With DFT-r2SCAN, we obtain for Li5ScO4 (P2/m) an electron effective mass of 1.50 electron masses. Calculations on Ca2MgO3 (Immm) with DFT-r2SCAN yield an electron effective mass of 0.65 electron masses. Calculations on BaSrSiO4 (P212121) with DFT-r2SCAN yield an electron effective mass of 0.58 electron masses. With DFT-r2SCAN, we obtain for LiMg4Ru2H13 (P63/mmc) an electron effective mass of 0.85 electron masses. Calculations on CrSn3(PO4)6 (R3) with DFT-r2SCAN yield an electron effective mass of 42.00 electron masses. With r²SCAN+rVV10, we obtain for Tl4SnTe3 (I4/mcm) an electron effective mass of 0.09 electron masses. With r²SCAN+U, we obtain for LiCoInF6 (P42nm) an electron effective mass of 0.60 electron masses. With DFT-r2SCAN, we obtain for K2YbBe2F8 (R-3m) an electron effective mass of 0.56 electron masses.